Computed values

When the gas-phase dissociative electron attachment e⁻ + AlMe2(dmae) → AlMe2⁻ + dmae (dmae: 2-dimethylaminoethoxo) is calculated with B2GP-PLYP-D3(BJ)//ωB97X-D3(BJ) (remark: not checked against measurements), the thermochemical threshold energy at 0 K is 5.18 eV.
We ran B2GP-PLYP-D3(BJ)//ωB97X-D3(BJ) on the gas-phase dissociative ionization e⁻ + Ni(EtCp)H → NiH + EtCp⁺ + 2 e⁻ (remark: not checked against measurements; spin-contaminated; a ground state's spin is unsure) and found that its thermochemical threshold energy at 0 K is 10.90 eV.